Calculated properties

Crystal & Space group & System & Theory & Average outward movement of the atoms coordinating the defect site [Å] & max. displacement of host atoms [Å] \\
\hline
CdZn$_{7}$S$_{7}$Se & Pm & neutral S vacancy (site 7 of 7), supercell size: 32 atoms & HSE & -0.146 & 0.737 \\
Hf5Ga3 & P63/mcm & neutral Hf vacancy (8-fold site), 32-atom cell & r²SCAN & -0.066 & 0.163 \\
HgCdSeTe & R3m & neutral Te vacancy, supercell size: 28 atoms & GGA-PBEsol & -0.501 & 3.024 \\
Ga3Al5N7As & Cm & neutral N vacancy (site 1 of 7), 32-atom cell & r²SCAN & -0.001 & 0.147 \\
Ge$_{2}$Si$_{3}$ & Cm & neutral Ge vacancy (site 3 of 4), supercell size: 30 atoms & r²SCAN & -0.189 & 0.204 \\
Pt$_{2}$Ni$_{3}$B$_{2}$ & C2/m & neutral B vacancy, supercell size: 35 atoms & r²SCAN & 0.003 & 0.119 \\
Ga$_{5}$Al$_{3}$P$_{5}$As$_{3}$ & P1 & neutral Al-on-Ga antisite (site 4 of 5), supercell size: 32 atoms & r²SCAN & 0.007 & 0.018 \\
TaRhCuGa & F-43m & neutral Ga-on-Cu antisite, supercell size: 32 atoms & r²SCAN & 0.045 & 0.061 \\
SrTaIr & P4/nmm & neutral Ta vacancy, 24-atom cell & r²SCAN & 0.123 & 0.137 \\
WRh$_{5}$ & P-62m & neutral W-on-Rh antisite (next to 10 Rh and 2 W), supercell size: 36 atoms & r²SCAN & -0.009 & 0.058 \\
In$_{5}$Al$_{3}$Sb$_{8}$ & Cm & neutral Sb vacancy (site 5 of 8), supercell size: 48 atoms & GGA-PBEsol & -0.567 & 0.640 \\
CsCuBr$_{3}$ & I4/mmm & neutral Br vacancy (site 2 of 2), supercell size: 30 atoms & r²SCAN & 0.185 & 0.345 \\